Simulation summary

When Zr₂AuGa [Cmmm] is calculated with MS-PBEl, the atomic volume is 19 A^3/atom. When solid hydrogen peroxide (HO) [P4₁2₁2] (+2.4% biaxial strain in the (110) plane, other dimensions held) is calculated with DFT (LDA), the calculated Eg (direct) is 4.741 eV. When Fr3HBrCl [C2/m] is calculated with rMS-RPBEl, the formation energy per atom is -1.2 eV atom⁻¹. When InGa₆As₄Sb₃ [Cm] is calculated with DFT (LDA) (remark: doubtful: it includes the strain energy of another functional's geometry), the formation energy per atom is -0.2 eV atom⁻¹. When Zn2Ge2P3Bi [C2] is calculated with PET-OMAD-S (machine-learned potential), the polycrystalline shear modulus in the Voigt-Reuss-Hill approximation is 33.37 GPa, the Hill Young's modulus EH is 85.85 GPa, the Voigt-Reuss-Hill Poisson ratio ν_VRH is 0.286, the vL (polycrystal) is 4.518 km/s, the polycrystalline shear wave velocity is 2.472 km/s and the Debye temperature ΘD from the average sound velocity is 293.0 K. We ran DFT-HSE06 on PMCA Cu₂ZnSnS₄ (-3.6% biaxial strain in the (001) plane) and found that its calculated bandgap energy is 1.2 eV. When PtAuAl₂ [Fm3̄m] is calculated with DFT-PBEsol, the atomic volume is 15 A^3/atom. When 8H-SiC [P63mc] is calculated with DFT-r2SCAN, the lowest zone-center optical phonon frequency (negative if imaginary) is 115.2 cm⁻¹, the average κL at room temperature is 350.2 W/mK, the basal-plane (⊥ c) lattice thermal conductivity at room temperature is 393.8 W/mK, the phonon thermal conductivity along the c-axis at room temperature is 263.1 W/mK and the average lattice thermal conductivity of the isotopically pure crystal at room temperature is 396.5 W/mK. Experimentally, SiC (4H, P63mc) has a thermal conductivity of 345 W/(m K) (single crystal, along c, 300 K, semi-insulating). Experimentally, SiC (6H, P63mc) has a thermal conductivity of 4.9 W/(cm K), or 490 W/(m K) (293 K, doping 1e17 cm-3) and a thermal conductivity of 490 W/(m K) (single crystal, in the basal plane, 300 K, high purity).